Ta2Mo3 (space group I4/mmm, No. 139), neutral vacancy on the Mo sublattice (8-fold site), 25-atom supercell, Mo-rich conditions
functional: PET-MAD-S 1.6 (machine-learned potential)
formation energy: 2.96 eV

BaYCu2Ge2 (space group P-3m1, No. 164), neutral vacancy on the Ba sublattice, 24-atom supercell, elemental reference states
functional: PBEsol
formation energy: 3.28 eV